First-principles data

| Compound | Space group | Case | Theory | Remark | Result |
|---|---|---|---|---|---|
| K2Ba2AsP | P-4m2 | - | DFT (r2SCAN) | - | mass per unit volume 3.309 g/cm3; average nearest-neighbour interatomic distance 3.329 Å; mean P–neighbor distance (8 nearest neighbors) 3.328 Å; mean As–neighbor distance (8 nearest neighbors) 3.359 Å |
| BaCaAg2AsP | C2/m | - | r²SCAN+D3(BJ)-ATM+SOC | doubtful: it includes the strain energy of another functional's geometry | enthalpy of mixing ΔH_mix from the P-3m1 end members BaCaAg2As2 and BaCaAg2P2 1.442 meV/atom |
| tetragonal SrGa2S4 (strontium thiogallate) | I422 | - | hybrid DFT (HSE06) | - | calculated direct band gap 4.088 eV; directional harmonic mean hole mass ⟨1/mh*⟩⁻¹ 0.824 m_0 |
| BaAl2Sn2 | I4/mmm | - | DFT (LDA) | - | average volume per atom 26 Å3/atom |
| Ba2SrMg | P4/mmm | on the lattice of Ba2SrZn | rMS-RPBEl | - | density of states within about 0.2 eV of the Fermi energy 1.231 states/eV per atom |
| brownmillerite dicalcium aluminate | - | - | hybrid DFT (HSE06) | - | calculated energy gap 5.3 eV |
| CaRu2BGe2 | P4/mmm | - | vdW-DF-C09 | - | calculated energy gap 0.0 eV |
| Mo3Rh2Pt | P-6m2 | - | hybrid DFT (HSE06) | - | wavenumber of the lowest-lying optical phonon at the Brillouin zone centre (negative if imaginary) 71.95 cm-1 |
| TiPt2Se6 | P-3m1 | at 6 GPa | MS-B86bl | - | density of states within about 0.2 eV of the Fermi energy 0.241 states/eV per atom |
| cubic CuPt3Al8 | Pm-3m | - | r²SCAN+rVV10 | - | average volume per atom 17 Å3/atom |
| tetragonal B3N2P | I-4m2 | uniaxially strained by -2.4% along [110] | DFT (r2SCAN) | - | strain energy Es 7.446 meV/atom; applied uniaxial stress (σ > 0 for tension) -12.51 GPa |
| tetragonal MgHfCu4Zn2 | P4/mmm | - | DFT (r2SCAN) | - | density of states within about 0.2 eV of the Fermi energy 0.332 states/eV per atom |